Relaxed structures from a DFT study of N on O's site near the interface of amorphous HfO2 on amorphous SiO2

They can include metastable forms and reference structures, such as a clean host or a free molecule. Learned potentials proposed many of the starting structures, and made any amorphous part.

A periodic cell (Hf80NO299Si70, charge +3), relaxed in HSE06:
450
Lattice="11 11 0 -11 11 0 0 0 24.3671" pbc="T T T"
Hf -2.98 7.346 0.11
O -4.006 14.65 0.087
O 7.037 14.65 0.098
Hf -2.983 18.357 0.079
Si -3.027 13.341 0.187
Si 8.018 13.346 0.164
Hf -7.759 10.713 0.265
Hf 3.233 10.719 0.271
O 0.77 19.611 0.444
O 0.761 8.617 0.453
O 1.165 3.276 0.567
O 1.144 14.27 0.561
Hf -6.681 7.58 0.917
Hf 4.314 7.577 0.926
O -3.971 12.202 0.931
O 7.064 12.209 0.906
O -1.666 2.8 1.042
O -1.702 13.801 1.048
Hf -0.402 4.672 1.132
Hf -0.425 15.671 1.094
O 6.233 8.023 1.237
Hf -0.235 10.209 1.214
Hf -0.225 21.208 1.202
O -2.283 5.749 1.332
O -4.762 8.025 1.252
O -9.483 11.229 1.323
O 1.511 11.232 1.331
O -2.293 16.749 1.294
O -1.98 8.675 1.431
O -1.979 19.682 1.403
Hf -3.706 10.067 1.511
Hf 7.309 10.079 1.49
O -7.625 9.237 1.899
O 3.374 9.245 1.912
O -7.068 11.823 1.879
O 3.928 11.843 1.879
O -1.881 11.158 1.977
O 9.138 11.164 1.967
Hf -8.777 13.119 2.059
Hf 2.216 13.126 2.058
O 0.573 5.967 2.345
O 0.585 16.929 2.302
O -6.818 14.279 2.378
O 4.204 14.303 2.387
O 3.375 6.681 2.474
O 3.397 17.678 2.474
Hf -5.338 12.896 2.631
Hf 5.68 12.914 2.593
O -5.174 10.785 2.911
O 5.826 10.793 2.88
O -3.607 13.931 2.908
O 7.41 13.944 2.904
O 0.216 20.083 2.947
O 0.3 1.761 3.044
Hf -3.176 4.923 3.013
O 0.213 9.095 2.966
O 0.283 12.745 3.047
Hf -3.201 15.915 2.962
Hf -1.684 1.926 3.071
Hf -1.705 12.913 3.079
O -1.195 4.176 3.203
O -1.217 15.173 3.181
Hf 1.664 7.656 3.276
O 7.635 9.275 3.346
Hf 1.662 18.638 3.256
O 1.847 3.741 3.353
O -3.372 9.259 3.369
O 1.839 14.713 3.36
O -5.165 16.441 3.407
Hf 3.775 4.907 3.522
O -5.126 5.436 3.458
Hf -1.632 8.303 3.509
Hf -7.327 10.464 3.521
Hf 3.685 10.48 3.518
Hf 3.831 15.935 3.546
Hf -1.634 19.299 3.474
O -2.773 6.665 4.042
O -8.414 12.087 3.956
O 2.583 12.087 3.957
O -2.788 17.663 3.977
Hf 0.351 5.071 4.339
Hf 0.359 16.037 4.299
O -2.738 11.63 4.389
O 8.267 11.643 4.353
O -8.255 8.799 4.504
O 2.768 8.812 4.526
O -0.104 18.103 4.495
O 2.183 6.059 4.643
O -0.099 7.142 4.557
O -5.571 12.722 4.607
O 5.461 12.705 4.574
O 2.183 17.035 4.627
Hf 6.668 10.265 4.814
Hf -4.33 10.228 4.853
Hf 1.151 2.063 5.02
Hf 1.137 13.055 5.007
O -0.991 2.41 5.201
O -6.327 10.259 5.215
O 4.667 10.31 5.233
O -1.017 13.409 5.192
O -3.497 15.46 5.208
O 3.939 3.996 5.329
O -3.442 4.456 5.268
Hf -4.461 6.34 5.346
O 6.109 8.336 5.311
O 3.945 14.946 5.328
Hf -4.502 17.37 5.252
O -4.856 8.3 5.382
O -1.683 20 5.416
O -1.694 9.01 5.453
O 4.521 17.375 5.622
O 4.524 6.415 5.696
O -10.654 11.245 5.693
O 0.328 11.258 5.729
O 1.29 3.958 5.798
O 1.29 14.934 5.799
O -0.879 5.324 6.036
O -0.895 16.279 5.987
Hf -1.754 11.422 6.131
Hf 9.271 11.422 6.076
Hf -6.847 8.451 6.162
Hf 4.165 8.482 6.164
Hf 4.522 13.22 6.243
Hf -6.489 13.275 6.283
Hf -1.123 7.321 6.445
Hf -2.129 14.701 6.376
Hf -1.124 18.279 6.382
Hf -2.065 3.717 6.459
Hf 2.792 5.276 6.587
O 2.51 12.709 6.62
O -8.489 12.771 6.631
Hf 2.814 16.255 6.562
O -3.644 10.699 6.717
O 7.359 10.717 6.671
O -3.105 6.699 6.943
O -3.199 17.684 6.851
O 8.436 12.89 7.149
O 0.588 19.082 7.125
O 0.553 8.144 7.224
O -8.13 9.864 7.246
Hf -10.086 10.098 7.202
O -2.607 12.905 7.17
O 2.898 9.87 7.3
Hf 0.929 10.163 7.259
O -6.058 11.67 7.514
O 4.977 11.66 7.538
O 6.004 13.931 7.532
O 3.207 18.084 7.547
O 3.195 7.126 7.592
O -5.022 13.958 7.591
O -1.087 10.435 7.825
O 9.889 10.427 7.771
O -5.909 8.822 7.94
O 3.462 3.832 7.981
O 1.218 5.601 7.979
O 5.149 8.792 7.975
O 3.467 14.782 7.956
O 1.296 16.545 8.015
O 0.083 3.035 8.1
O 0.096 14.001 8.097
Hf -4.181 12.002 8.234
Hf 6.878 12.022 8.197
O -2.178 15.363 8.323
O -2.195 4.335 8.398
O -5.399 5.789 8.395
Hf 1.907 2.344 8.523
O 5.626 5.845 8.528
Hf 1.926 13.317 8.477
O -1.261 17.684 8.537
O -9.917 11.459 8.707
O 1.06 11.469 8.786
Hf -3.34 16.99 8.76
Hf -3.314 6.087 8.887
Hf 1.634 7.412 8.947
Hf -6.975 10.486 8.921
Hf 4.083 10.471 8.919
Hf 1.721 18.403 8.937
O -1.302 6.673 9.006
Hf -0.199 15.676 9.067
Hf -0.218 4.691 9.164
Hf 5.196 14.923 9.153
Hf 4.62 7.441 9.327
Hf -5.833 14.895 9.266
Hf -6.209 7.473 9.357
O 6.271 10.473 9.523
O 3.441 12.423 9.538
O 0.341 19.963 9.531
O -7.894 8.756 9.617
O -4.913 10.519 9.578
O 8.52 12.223 9.639
O -7.544 12.465 9.56
O 3.097 8.767 9.667
O 0.391 8.964 9.702
Hf 10.224 11.008 9.708
O -2.516 12.114 9.661
O -4.128 7.663 9.788
Hf -0.8 10.831 9.798
O 3.228 6.21 10.043
O -4.971 13.206 10.105
O 6.021 13.198 10.071
O -4.003 15.557 10.134
O 3.204 17.27 10.124
O -3.21 18.515 10.104
O -4.064 4.603 10.157
Hf -1.059 18.757 10.203
O 1.401 3.624 10.339
O 1.411 14.668 10.308
O 0.493 17.375 10.414
O 0.754 6.207 10.484
Hf -2.996 13.842 10.634
Hf 8.013 13.95 10.62
O -1.977 9.361 10.662
O 9.161 9.576 10.739
O -1.176 14.822 10.822
O -1.174 3.809 10.872
Hf -0.74 7.674 10.857
Hf 7.143 9.466 10.945
Hf -3.979 9.416 10.969
O -6.992 14.821 11.022
O 4.076 14.84 10.967
O -0.032 1.053 11.134
O 5.228 8.369 11.172
O 4.113 10.707 11.231
O -0.179 12.037 11.242
O -5.943 8.425 11.283
O -7.089 10.728 11.33
Hf 4.265 12.806 11.405
Hf 2.479 5.141 11.524
Hf -6.861 12.788 11.515
Hf 2.596 16.09 11.554
O -2.18 6.651 11.829
Hf 0.289 13.805 11.801
Hf 0.239 2.774 11.926
Si 4.253 9.361 12.109
Si -6.852 9.402 12.211
O -3.757 10.914 12.206
O 7.324 10.893 12.219
O 2.437 13.083 12.377
N -1.191 18.157 12.427
O 0.322 7.832 12.492
O -8.66 12.922 12.465
O -3.095 13.43 12.506
O 7.924 13.423 12.48
O -8.182 8.792 12.93
O 2.914 8.896 12.873
O 5.474 12.642 12.928
O -0.071 18.209 12.887
O 1.038 4.45 13.024
O -3.827 8.229 12.965
O -5.554 12.683 12.967
O 0.932 15.491 13.001
O 3.47 5.989 13.058
O 7.463 8.18 13.093
Si -4.012 12.218 13.108
Si 7.023 12.22 13.091
O 3.47 16.934 13.115
Si -2.685 7.079 13.28
O 5.284 9.67 13.35
O -5.87 9.755 13.478
O 0.22 2.039 13.796
Si -2.518 18.147 13.769
O -9.53 10.765 13.886
O 1.816 11.019 13.892
Si -9.337 12.365 13.876
Si 1.943 12.597 13.869
O 0.483 13.344 13.918
Si 0.028 7.661 14.054
O -3.091 16.714 14.066
O -1.336 4.275 14.234
O -3.332 5.894 14.152
O -1.58 7.824 14.206
Si -4.857 8.716 14.179
Si 6.205 8.655 14.157
Si 2.235 9.509 14.24
Si -8.816 9.406 14.295
Si 4.34 6.051 14.399
O 5.487 7.249 14.38
Si 0.244 4.675 14.471
O -5.665 7.369 14.524
O -1.38 14.903 14.517
Si 4.333 17.077 14.468
O -3.548 11.934 14.627
O 7.405 11.921 14.625
Si 0.268 15.079 14.558
O -5.983 15.586 14.614
O 0.442 6.253 14.7
O 5.095 15.655 14.656
O 0.914 8.784 14.783
Si 0.034 18.234 14.786
O -1.501 18.723 14.882
O 1.05 19.401 14.889
O -8.324 12.804 15.021
O 2.941 13.131 14.979
O 0.372 16.759 15.019
Si -2.583 4.834 15.128
Si -2.624 15.618 15.244
O -3.894 9.412 15.274
O 7.084 9.374 15.296
O 3.32 9.442 15.431
O -7.775 9.578 15.479
O -3.722 3.853 15.748
Si -3.21 10.843 15.748
O -3.871 14.733 15.743
O 0.714 3.956 15.827
O 3.588 6.38 15.804
Si 7.677 10.854 15.777
O 3.46 17.287 15.834
Si -5.492 14.813 15.963
Si 5.674 14.943 15.998
O -1.624 10.908 16.135
O 0.741 14.667 16.058
O 9.236 10.916 16.217
O -6.133 13.348 16.222
O 5.096 13.46 16.293
O -1.846 5.522 16.379
Si -7.669 12.902 16.489
Si 3.576 12.971 16.465
O -2.121 16.532 16.467
O 0.292 1.489 16.815
Si 3.441 9.893 16.979
Si -7.572 9.964 17.034
O 3.377 11.486 17.004
O 0.53 12.221 17.009
Si 0.875 2.997 17.115
O 6.866 11.192 17.113
Si 4.311 6.155 17.248
O -3.875 11.22 17.162
O -6.033 15.667 17.236
O -6.021 9.867 17.306
O -7.912 11.513 17.26
Si 1.066 13.743 17.329
O 5.103 15.813 17.255
Si 4.163 17.139 17.297
O 2.474 2.959 17.359
Si 10.014 11.691 17.427
O 5.618 7.08 17.457
O 4.889 9.552 17.542
Si -0.879 11.526 17.454
O 2.674 13.837 17.488
O -5.821 7.344 17.638
O -8.422 8.959 17.945
O 2.426 9.091 17.935
Si -2.109 5.736 17.95
O -3.477 6.503 18.118
Si -4.757 10.321 18.144
Si -1.991 16.664 18.072
Si 6.19 10.207 18.183
O -1.693 12.707 18.235
O 9.135 12.822 18.2
O 3.239 6.55 18.382
O 3.025 17.334 18.431
O -0.667 17.521 18.418
O 0.131 3.495 18.466
O -0.89 6.593 18.52
O 7.096 8.925 18.573
O -4.028 8.967 18.636
O -0.68 10.379 18.574
O 10.395 10.598 18.555
O -2.32 4.342 18.721
Si 6.552 7.407 18.732
Si -4.593 7.459 18.678
O 0.377 14.218 18.713
O -2.048 15.208 18.708
O -3.204 17.436 18.723
Si -1.347 3.115 19.042
Si 2.614 7.907 19.041
Si -1.168 13.951 19.136
Si 2.668 18.799 19.076
O -5.088 11.193 19.446
O 5.913 11.088 19.49
O 1.193 7.574 19.644
O 1.236 18.69 19.738
Si -0.288 18.24 19.826
Si -0.336 7.207 19.891
Si 9.892 10.195 20.049
O 5.816 7.129 20.133
Si -1.145 10.138 20.11
O -1.136 19.586 20.13
O -5.02 7.015 20.177
O -7.273 8.283 20.21
O 3.573 8.411 20.261
O -1.133 8.546 20.337
O -2.619 10.722 20.404
O 8.413 10.751 20.37
O -1.396 2.86 20.649
Si -4.043 11.443 20.645
Si 6.981 11.441 20.642
O 7.15 13.033 20.75
O -1.357 13.754 20.735
O -3.85 13.028 20.78
O -0.53 17.172 21.025
O -0.509 6.112 21.078
Si 4.643 7.565 21.144
O -0.098 10.891 21.102
O -0.077 21.869 21.106
Si -6.233 7.466 21.153
Si -2.715 2.812 21.595
Si -2.706 13.773 21.634
O 3.868 6.279 21.742
O 3.94 17.211 21.738
O -3.27 4.271 21.992
O -4.725 10.888 21.985
O 6.332 10.928 22.013
O -3.23 15.251 22.007
O -5.589 8.413 22.315
O 5.354 8.479 22.297
O 1.029 7.512 22.506
O 1.033 18.5 22.502
O 0.98 1.84 22.585
Si -0.326 6.565 22.624
Si -10.572 11.3 22.567
Si 0.416 11.3 22.569
O 0.971 12.837 22.584
Si -0.34 17.578 22.588
O -5.829 15.21 22.666
O 5.166 15.157 22.742
O 2.58 4.081 22.801
O 2.569 15.074 22.801
Si 3.849 5.123 22.893
O -9.271 10.256 22.926
O 1.721 10.259 22.926
Si 3.853 16.091 22.918
Si -4.908 9.703 23.029
Si 6.078 9.732 23.027
O -2.531 12.978 23.049
O 8.509 13.021 23.011
O -1.585 7.407 23.129
Si -4.34 15.59 23.146
O -1.586 18.439 23.094
Si -4.343 4.584 23.172
Si 1.927 2.784 23.524
Si 1.597 8.64 23.467
Si 1.914 13.78 23.523
O -4.239 17.126 23.547
Si 1.604 19.632 23.458
O -4.253 6.117 23.584
O -0.186 16.353 23.638
O -0.148 5.359 23.689
O -0.593 10.953 23.749
O 10.41 10.958 23.741
O -3.526 9.348 23.813
O 7.457 9.346 23.801
O -7.827 8.577 23.851
O 3.164 8.585 23.869
O -7.985 12.769 24.177
O 3.005 12.773 24.183
O 3.928 5.893 24.308
O -5.811 10.254 24.267
O 5.184 10.29 24.267
O 3.906 16.891 24.314

A periodic cell (Hf80NO299Si70, charge +2, net moment 1 μB), relaxed in HSE06:
450
Lattice="11 11 0 -11 11 0 0 0 24.3671" pbc="T T T"
Hf -2.966 7.363 0.138
O -4.01 14.691 0.06
O 7.045 14.689 0.085
Hf -2.969 18.368 0.076
Hf -7.734 10.769 0.224
Hf 3.319 10.779 0.22
Si -3.066 13.367 0.184
Si 8.011 13.384 0.172
O 0.773 19.675 0.437
O 0.771 8.773 0.535
O 1.174 14.266 0.546
O 1.193 3.282 0.556
Hf -6.672 7.629 0.866
Hf 4.33 7.613 0.895
O -4.027 12.26 0.947
O 7.061 12.267 0.936
O -1.734 13.814 1.045
O -1.67 2.819 1.054
Hf -0.383 4.662 1.138
Hf -0.416 15.638 1.096
O -4.762 8.029 1.227
O 6.252 8.025 1.191
Hf -0.212 21.287 1.207
O -9.447 11.273 1.26
O 1.655 11.273 1.286
O -1.997 8.715 1.416
Hf -0.178 10.43 1.359
O -2.282 16.82 1.391
O -1.966 19.725 1.358
O -2.26 5.824 1.461
Hf -3.754 10.082 1.484
Hf 7.279 10.11 1.459
O -7.631 9.269 1.865
O 3.46 9.303 1.875
O -7.061 11.88 1.865
O 3.994 11.927 1.863
O -2 11.157 1.961
O 9.096 11.157 1.954
Hf 2.23 13.12 2.047
Hf -8.79 13.125 2.07
O 0.661 5.919 2.293
O 0.645 16.876 2.259
O 3.429 6.722 2.464
O -6.812 14.365 2.482
O 4.187 14.412 2.514
O 3.462 17.718 2.45
Hf -5.36 12.944 2.686
Hf 5.674 12.988 2.669
O -5.209 10.793 2.921
O 5.843 10.834 2.907
O 0.154 12.404 2.9
O -3.643 14.014 2.938
O 0.225 20.111 2.908
O 0.249 1.628 2.996
O 0.208 9.161 2.983
O 7.415 14.03 2.961
Hf -1.711 1.914 3.069
Hf -1.766 12.895 3.071
Hf -3.13 15.968 3.079
O -1.139 4.156 3.217
Hf -3.06 4.979 3.183
Hf 1.651 7.677 3.226
O -1.209 15.15 3.179
Hf 1.659 18.637 3.188
O -3.45 9.205 3.333
O 7.571 9.208 3.281
O 1.707 3.607 3.409
Hf -1.657 8.343 3.427
O 1.501 14.466 3.392
Hf -1.647 19.324 3.376
Hf -7.317 10.46 3.492
Hf 3.727 10.494 3.489
O -5.06 16.515 3.536
Hf 3.939 5.05 3.625
O -4.978 5.53 3.591
Hf 4.051 16.124 3.647
O -8.443 12.039 3.931
O 2.55 12.049 3.91
O -2.692 17.69 4.186
Hf 0.423 5.042 4.316
O -2.647 6.71 4.293
O 8.225 11.632 4.334
Hf 0.384 15.999 4.275
O -0.065 7.15 4.413
O -2.816 11.632 4.365
O -0.08 18.123 4.378
O -8.252 8.762 4.465
O 2.775 8.807 4.467
O 2.212 6.044 4.614
O -5.608 12.699 4.646
O 5.4 12.725 4.612
O 2.203 16.987 4.558
Hf -4.354 10.187 4.844
Hf 6.677 10.189 4.814
Hf 1.14 2.036 4.99
Hf 1.118 12.998 4.974
O -1.004 13.362 5.139
O -0.989 2.368 5.191
O -6.352 10.21 5.216
O 4.684 10.243 5.215
O 3.934 3.944 5.341
O -1.681 9.128 5.341
O 3.893 14.914 5.303
O -3.4 15.462 5.347
O -1.693 20.098 5.284
O -3.322 4.47 5.415
O -4.838 8.24 5.435
O 6.158 8.269 5.403
Hf -4.44 17.314 5.483
O 4.53 17.316 5.519
Hf -4.398 6.289 5.615
O 4.518 6.363 5.558
O -10.699 11.22 5.69
O 0.295 11.213 5.736
O 1.305 3.924 5.817
O 1.274 14.903 5.806
O -0.788 5.341 6.017
O -0.831 16.314 5.961
Hf -6.843 8.392 6.103
Hf 4.151 8.425 6.131
Hf -1.79 11.378 6.086
Hf 9.213 11.415 6.064
Hf -1.127 7.342 6.227
Hf -1.148 18.329 6.172
Hf -6.518 13.242 6.342
Hf 4.478 13.233 6.304
Hf -1.981 14.668 6.458
Hf 2.76 16.168 6.529
Hf -1.888 3.678 6.561
Hf 2.793 5.211 6.584
O -8.537 12.682 6.624
O 2.453 12.679 6.601
O -3.69 10.702 6.695
O 7.307 10.736 6.662
O -2.927 6.815 7.037
O -2.97 17.799 6.964
O 0.488 8.094 7.148
O 0.443 19.076 7.134
O -2.607 12.886 7.154
O 8.398 12.893 7.158
Hf 0.812 21.133 7.24
Hf 0.825 10.131 7.293
O -8.26 9.67 7.413
O 2.782 9.756 7.381
O 3.21 18.016 7.394
O 3.195 7.066 7.47
O -6.097 11.598 7.543
O 4.902 11.612 7.539
O -5.066 13.915 7.629
O 5.921 13.938 7.573
O -1.183 10.406 7.815
O 9.797 10.356 7.752
O -5.908 8.777 7.88
O 5.102 8.782 7.916
O 3.434 14.745 7.927
O 0.04 3.109 8.018
O 3.447 3.735 7.958
O 1.289 5.564 8.028
O 0.054 14.061 8.035
O 1.257 16.587 8.029
O -5.148 5.816 8.111
O 5.772 5.79 8.17
Hf -4.207 12.01 8.23
Hf 6.782 12.052 8.203
O -2.131 15.377 8.352
Hf 1.861 2.305 8.497
O -2.171 4.302 8.482
Hf 1.885 13.29 8.463
O -10.144 11.543 8.677
Hf 1.794 18.493 8.704
Hf 1.701 7.46 8.796
O 0.926 11.518 8.761
Hf -3.288 17.028 8.834
Hf -3.175 6.077 8.931
Hf -6.943 10.378 8.95
Hf 4.046 10.376 8.935
Hf -0.144 4.687 9.234
O -1.176 6.557 9.238
Hf 5.126 15.074 9.221
Hf -0.178 15.656 9.152
Hf -6.023 7.414 9.332
Hf -5.894 15.023 9.284
O -1.28 17.57 9.321
Hf 4.908 7.397 9.362
O -7.674 12.302 9.528
O 3.353 12.332 9.51
O 0.501 20.031 9.532
O 0.454 9.001 9.589
O -4.872 10.468 9.578
O 6.163 10.489 9.562
O 8.435 12.204 9.641
O -7.744 8.516 9.681
O 3.214 8.527 9.695
Hf 10.068 10.949 9.703
O -2.552 12.155 9.667
O -4.004 7.66 9.793
Hf -0.861 10.884 9.788
O 6.982 7.581 9.856
O 3.821 16.849 9.914
O 3.82 5.82 9.984
O 5.972 13.268 10.041
O -5.03 13.226 10.099
O -4.11 4.685 10.194
O -4.057 15.616 10.164
O 1.404 3.587 10.29
O 1.403 14.647 10.264
O 1.09 6.317 10.497
O 1.134 17.474 10.506
O 9.107 9.317 10.616
Hf -3.048 13.887 10.644
Hf 7.976 13.986 10.591
Hf -0.524 18.779 10.644
O -1.893 9.347 10.687
O -1.17 14.77 10.848
O -1.153 3.755 10.889
Hf -0.57 7.727 10.89
Hf 7.063 9.4 10.938
Hf -3.905 9.398 10.993
O 3.994 14.711 11.02
O -7.019 14.66 11.064
O -0.162 0.945 11.158
O -7.048 10.602 11.249
O 3.969 10.648 11.236
O -5.821 8.348 11.298
O 5.169 8.391 11.316
O -0.216 12.004 11.268
Hf -6.834 12.685 11.442
Hf 4.213 12.738 11.377
Hf 2.635 16.168 11.445
Hf 2.601 5.118 11.483
Hf 0.324 13.766 11.811
Hf 0.271 2.677 11.891
O -2.019 6.697 11.874
Si -6.792 9.312 12.179
Si 4.199 9.38 12.202
O -3.701 10.919 12.198
O 7.375 10.857 12.192
O -8.666 12.815 12.382
O 2.38 12.939 12.382
O 7.875 13.42 12.43
N -1.501 17.887 12.405
O -3.186 13.463 12.503
O 0.377 7.931 12.575
O -0.268 18.319 12.768
O -8.141 8.743 12.888
O 5.458 12.566 12.87
O 0.995 15.459 12.94
O 1.078 4.377 12.965
O -3.733 8.239 12.983
O 2.886 8.9 12.997
Si 7.014 12.182 13.041
O -5.597 12.577 12.959
O 3.513 16.975 13.023
O 3.48 5.965 13.054
O 7.357 8.16 13.111
Si -4.034 12.204 13.105
Si -2.593 7.087 13.307
O -5.828 9.72 13.444
O 5.239 9.761 13.42
O 0.256 1.992 13.772
Si -9.289 12.337 13.839
Si -2.622 18.091 13.767
O -9.441 10.743 13.894
Si 1.861 12.539 13.889
O 0.435 13.352 13.908
O 1.628 10.971 13.979
O -3.271 5.884 14.131
Si 0.073 7.637 14.12
O -1.315 4.22 14.213
Si -4.81 8.699 14.168
Si 6.153 8.692 14.176
O -3.286 16.736 14.233
O -1.53 7.809 14.295
Si -8.789 9.342 14.26
Si 2.19 9.514 14.346
Si 0.277 4.604 14.409
Si 4.317 6.06 14.422
O 5.376 7.319 14.42
O -1.419 14.973 14.42
Si 4.356 17.075 14.396
O -5.609 7.342 14.479
Si 0.241 15.158 14.486
Si -0.042 18.278 14.541
O 0.476 6.18 14.638
O -3.546 11.934 14.619
O 7.403 11.925 14.585
O 5.096 15.643 14.587
O -5.974 15.611 14.652
O -1.574 18.71 14.838
O 1.019 19.396 14.786
O 0.958 8.686 14.949
O 0.34 16.817 14.865
O -8.285 12.871 14.952
O 2.893 13.042 14.984
Si -2.552 4.802 15.106
O -3.892 9.417 15.288
O 7.048 9.392 15.317
Si -2.645 15.612 15.263
O -7.74 9.459 15.45
O 3.303 9.572 15.506
O -3.722 3.842 15.704
O 0.734 3.916 15.789
O 3.527 6.354 15.816
Si -3.222 10.857 15.758
Si 7.645 10.873 15.759
O -3.869 14.706 15.808
O 3.483 17.294 15.762
Si 5.671 14.942 15.939
O 0.691 14.743 15.998
Si -5.488 14.832 16.001
O -1.643 10.926 16.171
O 9.197 10.929 16.225
O -6.136 13.366 16.247
O 5.056 13.48 16.254
O -1.817 5.47 16.375
Si -7.675 12.905 16.444
Si 3.534 13.004 16.472
O -2.029 16.428 16.5
O 0.269 1.478 16.806
Si -7.593 9.934 16.986
O 0.495 12.298 16.989
Si 0.866 2.98 17.093
Si 3.412 9.977 17.062
O 6.817 11.25 17.08
O -7.961 11.484 17.133
O 3.356 11.569 17.15
O -3.917 11.251 17.151
O 5.123 15.833 17.192
Si 4.18 17.156 17.229
Si 4.276 6.176 17.254
O -6.055 9.879 17.33
Si 1.018 13.835 17.276
O -6.042 15.697 17.267
O 2.462 2.926 17.351
O 5.564 7.136 17.433
Si 9.991 11.689 17.426
O 2.629 13.94 17.43
Si -0.894 11.586 17.466
O -5.796 7.354 17.578
O 4.853 9.601 17.613
Si -2.089 5.732 17.938
O -8.46 8.965 17.921
O 2.389 9.142 17.981
O -3.442 6.535 18.073
Si -4.781 10.34 18.14
Si -1.991 16.669 18.087
Si 6.184 10.265 18.173
O -1.728 12.769 18.223
O 9.127 12.824 18.216
O 0.121 3.501 18.438
O 3.214 6.586 18.395
O 3.044 17.349 18.367
O -0.869 6.581 18.529
O 7.098 8.978 18.528
O -0.672 17.52 18.453
Si -4.576 7.474 18.629
O -4.027 8.989 18.605
O -0.659 10.471 18.614
O 10.38 10.595 18.551
O -3.226 17.492 18.619
O -2.324 4.353 18.731
Si 6.537 7.464 18.678
O 0.328 14.303 18.667
O -2.107 15.262 18.833
Si -1.346 3.123 19.04
Si 2.672 18.797 19.037
Si 2.603 7.944 19.063
Si -1.194 13.994 19.146
O 5.936 11.141 19.488
O -5.107 11.2 19.451
O 1.192 7.605 19.687
O 1.266 18.657 19.748
Si -0.267 18.238 19.844
Si -0.339 7.228 19.897
O -5.003 7.027 20.128
O 5.835 7.193 20.103
O -7.25 8.297 20.149
Si -1.155 10.17 20.13
Si 9.9 10.203 20.052
O -1.095 19.595 20.16
O 3.578 8.454 20.267
O -1.149 8.57 20.305
O -2.643 10.73 20.403
O 8.417 10.744 20.387
Si -4.061 11.459 20.645
Si 7 11.466 20.645
O -1.375 2.883 20.651
O -1.346 13.725 20.743
O -3.857 13.043 20.771
O 7.178 13.055 20.757
O -0.507 17.172 21.047
O -0.493 6.154 21.104
Si -6.216 7.484 21.1
Si 4.659 7.6 21.124
O -0.078 21.911 21.095
O -0.15 10.894 21.179
Si -2.693 2.84 21.602
Si -2.704 13.772 21.63
O 3.885 6.306 21.703
O 3.953 17.232 21.685
O -3.253 4.301 21.983
O -4.745 10.914 21.99
O 6.331 10.952 22.009
O -3.213 15.26 21.983
O -5.585 8.429 22.274
O 5.362 8.499 22.297
O 1.051 18.504 22.527
O 0.988 1.88 22.569
O 1.019 7.555 22.605
Si -10.57 11.343 22.555
Si 0.417 11.352 22.612
O 0.996 12.881 22.558
O -5.82 15.244 22.629
Si -0.323 17.585 22.605
Si -0.328 6.6 22.653
O 5.178 15.196 22.721
O 2.585 4.121 22.782
O 2.576 15.12 22.777
Si 3.86 5.158 22.861
O -9.274 10.293 22.897
O 1.725 10.313 22.934
Si 3.865 16.131 22.881
Si -4.897 9.703 23.01
Si 6.122 9.739 23.011
O 8.517 13.053 23.022
O -1.591 7.438 23.14
O -2.563 12.98 23.051
Si -4.328 15.615 23.112
O -1.562 18.456 23.101
Si -4.329 4.617 23.16
Si 1.602 19.677 23.447
Si 1.954 2.812 23.501
Si 1.576 8.721 23.534
Si 1.951 13.81 23.494
O -4.205 17.15 23.505
O -4.232 6.145 23.579
O -0.184 5.371 23.701
O 10.418 11.012 23.737
O -0.202 16.352 23.654
O -7.823 8.636 23.814
O -3.519 9.35 23.787
O 7.503 9.353 23.766
O 3.166 8.648 23.866
O -0.541 11.085 23.853
O -7.934 12.796 24.107
O 3.075 12.816 24.113
O 3.942 5.936 24.269
O -5.781 10.235 24.28
O 5.278 10.299 24.293
O 3.907 16.946 24.266
